Computed values

| Crystal | Space group | Method | Bulk modulus [GPa] |
|---|---|---|---|
| CoNi3 | R-3m | EAM (force field) | 179 |
| NaAgGaBO₄ | I4̄ | PBEsol | 127 |